Computed values

- W2RuIr in I4/mmm: r2SCAN+SOC average DOS within approximately ±0.2 eV of the Fermi level 0.740 states/eV per atom, Fermi-surface average of vF 5.862 10⁵ m/s
- PdPtF6 in R-3: PBEsol+SOC average DOS within approximately ±0.2 eV of the Fermi level 1.169 states/eV per atom
- HgSn2ZnTe4 in C2/m: r²SCAN average DOS within approximately ±0.2 eV of the Fermi level 0.385 states/eV per atom
- MoVSe4 in P-6m2, on the lattice of MoVS4: SCAN average DOS within approximately ±0.2 eV of the Fermi level 0.108 states/eV per atom, spin polarization near the Fermi level -41.84 %, max. atomic spin moment ms 1.019 μB